Computed values

crystal & case & method & remark & result \\
\hline
Ru(C$_{6}$H$_{6}$)(a) → Ru(a) + C$_{6}$H$_{6}$(a) on the RuAl(100) surface terminated by Al & - & r²SCAN+rVV10//rev-vdW-DF2 & this method puts whole depositions too far uphill & ΔE$_{rxn}$ (species adsorbed separately) 1.58 eV \\
the reaction MoF* + H* → Mo* + HF* on Mo(111) & - & r²SCAN+rVV10//rev-vdW-DF2 & this method puts whole depositions too far uphill & ΔE$_{rxn}$ (species adsorbed separately) 2.02 eV \\
dissociation of adsorbed SiH$_{2}$OCH$_{3}$ into adsorbed CH$_{3}$O and SiH$_{2}$ on the Si-terminated TaSi$_{2}$(10$\bar{1}$2) surface & - & optB88-vdW//rev-vdW-DF2 & not checked against measurements; the surface itself rearranges & ΔE$_{rxn}$ (species adsorbed separately) -0.08 eV \\
amorphous HfO$_{2}$ film surface with an areal OH density of 6.7/nm² & reaction O-H* + Ru(tmm)(CO)3 → O-Ru(CO)3(tmm·H)* (Ru(tmm)(CO)3 = tricarbonyl(trimethylenemethane)ruthenium), 1.19 nm² supercell & rev-vdW-DF2//r²SCAN+rVV10 & not checked against measurements; one patch of a glass that a learned potential made & reaction energy with the products still adsorbed, referenced to the separated reactants -0.38 eV \\
conversion of adsorbed WBr$_{2}$ and adsorbed hydrogen into adsorbed WBr and adsorbed HBr on W(110) & - & RPBE//rev-vdW-DF2 & this method puts whole depositions too far uphill & ΔE$_{rxn}$ (species adsorbed separately) 2.17 eV \\
Cu2O(100) with 5.6 bridging OH per nm² (a model of copper's native oxide), carrying the product of O-H* + Ru(PhEt)(Et-chd) → O-Ru(PhEt)(Et-chd·H)* & reaction Ru(PhEt)(Et-chd·H)* + H2 → RuH(PhEt)(Et-chd·H)* + H* (with that H on an atom that held the fragment), 1.43 nm² cell & rev-vdW-DF2//r²SCAN+rVV10 & not checked against measurements; a product has no bond to the surface, and might desorb; other bonds change too & reaction energy with the products still adsorbed, referenced to the separated reactants -1.00 eV \\
NiAl(110) with 1.1 F per nm² on the terrace & etch step *Ni + *F → NiF(g) (the Ni is an adatom, and takes F from the terrace), 0.92 nm² surface cell & RPBE//r²SCAN+rVV10 & not checked against measurements; another form of the site takes a further ligand with no barrier; the open-shell product is less sure & overall reaction energy to the desorbed products 3.26 eV \\
cyclo[CH$_{2}$CH$_{2}$CH$_{2}$CH$_{2}$CH$_{2}$CH]* → cyclo[CH$_{2}$CH$_{2}$CH$_{2}$CH$_{2}$CHCH]* + H* on Ru(0001) & - & r²SCAN+rVV10//rev-vdW-DF2 & not checked against measurements & ΔE$_{rxn}$ (species adsorbed separately) -0.54 eV \\
Zr$_{2}$Al$_{2}$O$_{7}$ (amorphous) & reaction Zr-O + H2O → Zr-OH + H-O of one molecule with one Zr-O bond, 3-bond average, typical sites & PBE0-D3(BJ) on r²SCAN+rVV10 geometries & the same calculation in r2SCAN+rVV10 missed its lab check on reaction energies; a learned potential made the glass; the search is unsure in glasses with a metal; many such bonds gave no path; at some sites the attacked bond doesn't fully break & Δ$_{r}$E relative to the infinitely separated molecule and glass, negative if exoergic 1.40 eV \\
CH$_{3}$CH$_{2}$CH$_{3}$* → CH$_{3}$CH$_{2}$CH$_{2}$* + H* on the Si/Ti-terminated C54-TiSi$_{2}$(131) surface (lattice parameters a < b < c) & - & RPBE//rev-vdW-DF2 & not checked against measurements & ΔE$_{rxn}$ (species adsorbed separately) 0.54 eV \\
amorphous Si3N4 with 4.3 NH2 and 4.3 NH per nm² & reaction NH2* + HCOOH → O2CH* + NH3, 1.16 nm² cell & HSE06-D3(BJ)//r²SCAN+rVV10 & not checked against measurements; its edge-sharing tetrahedra may be unusually reactive; one patch of a glass that a learned potential made; the slab has a lower form & reaction energy with the products still adsorbed, referenced to the separated reactants -0.69 eV; E(separated products) − E(separated reactants) -0.42 eV; net reaction energy with reactants and products at infinite separation and the surface annealed -0.55 eV; product desorption energy 0.28 eV \\
amorphous SiO2 & reaction Si-O + H2S → Si-SH + H-O of one molecule with one Si-O bond, mean over 3 typical bonds & r²SCAN+rVV10 & this method missed its lab check on reaction energies; a learned potential made the glass & Δ$_{r}$E relative to the infinitely separated molecule and glass, negative if exoergic 1.44 eV \\
Ti(C$_{2}$H$_{5}$)F$_{3}$* → TiF$_{3}$* + C$_{2}$H$_{5}$* on Al-terminated γ-TiAl(110) & - & RPBE//rev-vdW-DF2 & this method puts whole depositions too far uphill; may include the slab's own magnetism & ΔE$_{rxn}$ (species adsorbed separately) 0.42 eV \\
the reaction N2H4* → NH2NH* + H* on Rh(111) precovered with 4.0 Cl per nm² & 1.01 nm² cell & RPBE//rev-vdW-DF2 & not checked against measurements & ΔE$_{rxn}$ (species adsorbed separately) 0.12 eV \\
elementary step AlCl3F* + * → AlCl3* + F* on Al3Ti(110) with Al termination & - & r²SCAN+rVV10//rev-vdW-DF2 & this method puts whole depositions too far uphill & ΔE$_{rxn}$ (species adsorbed separately) 0.00 eV \\
a-SiBCN (8 at.% H, Si$_{28}$B$_{24}$N$_{54}$C$_{8}$H$_{10}$ supercell) & reaction B-C + HF → B-F + H-C of one molecule with one B-C bond, at one 1.64 Å bond picked for a low product, with the attacked B bonded to 1 N and 2 C, and the leaving C to 2 B and 2 Si at angles of 91°, 117° and 121° to the bond & rev-vdW-DF2 on r²SCAN+rVV10 geometries & the same calculation in r2SCAN+rVV10 missed its lab check on reaction energies; the glass is a bond-switching model; this glass's gap and easiest reactions may be those of defects; the molecule splits at another bond first & Δ$_{r}$E relative to the infinitely separated molecule and glass, negative if exoergic -2.11 eV \\
reaction CH* → C* + H* on Ni/Si-terminated NiSi(111) precovered with 7.8 Si per nm² & surface cell area 1.16 nm² & rev-vdW-DF2 & not checked against measurements; the surface itself rearranges & ΔE$_{rxn}$ (species adsorbed separately) 0.52 eV \\
amorphous silicon nitride with excess silicon and 13 at.% incorporated H (SiN:H, simulated as Si$_{52}$N$_{56}$H$_{16}$) & reaction Si-Si + H2O → Si-OH + H-Si of one molecule with one Si-Si bond, single site chosen for a low-energy TS: bond length 2.6 Å, Si under attack bound to 2 N and 2 Si, departing Si bound to 1 N and 3 Si with angles of 109°, 112° and 126° to that bond & r²SCAN on r²SCAN+rVV10 geometries & the same calculation in r2SCAN+rVV10 missed its lab check on reaction energies; the glass is a bond-switching model & Δ$_{r}$E relative to the infinitely separated molecule and glass, negative if exoergic -1.01 eV \\
F-terminated Si(100)-(2×1), one F per dimer atom & etch step (*Si)SiF3 → *SiF + SiF2(g) (SiF2 leaving; once the site has reacted with 2 F2), 1.18 nm² surface cell & ωB97M-V//r²SCAN+rVV10 with a CCSD(T) cluster correction & r2SCAN+rVV10 missed its lab check on desorption & overall reaction energy to the desorbed products 2.35 eV; desorption energy (E$_{des}$) of the gas-phase product 0.18 eV \\
splitting of SiCl$_{2}$(CH$_{3}$)$_{2}$* into co-products SiCl$_{2}$CH$_{3}$* and CH$_{3}$* on the (111) face of iridium & - & r²SCAN+rVV10//rev-vdW-DF2 & not checked against measurements & ΔE$_{rxn}$ (species adsorbed separately) -1.24 eV \\
reaction AlCpCl2* → AlCpCl* + Cl* on Al/Rh-terminated RhAl(110) & - & optB88-vdW//rev-vdW-DF2 & this method puts whole depositions too far uphill & ΔE$_{rxn}$ (species adsorbed separately) -0.01 eV \\
Cu(111) surface reaction AlH$_{2}$(N(CH$_{3}$)$_{3}$) → AlH$_{2}$ + N(CH$_{3}$)$_{3}$ (all species adsorbed) & - & optB88-vdW//rev-vdW-DF2 & this method puts whole depositions too far uphill & ΔE$_{rxn}$ (species adsorbed separately) 0.43 eV \\
reaction Ta((CH3)3CN)(CH3NCH2)(N(CH3)2)2* → Ta((CH3)3CN)(N(CH3)2)2* + CH3NCH2* on Al-terminated Al3Ta(110) & - & r²SCAN+rVV10//rev-vdW-DF2 & this method puts whole depositions too far uphill & ΔE$_{rxn}$ (species adsorbed separately) 0.33 eV \\
reaction Mo(CH3C(CH2)(CH3)N)((CH3)3CN)* → Mo((CH3)3CN)* + CH3C(CH2)(CH3)N* on Si-terminated tetragonal MoSi2(112) & - & rev-vdW-DF2 & this method puts whole depositions too far uphill; the surface itself rearranges & ΔE$_{rxn}$ (species adsorbed separately) -0.04 eV \\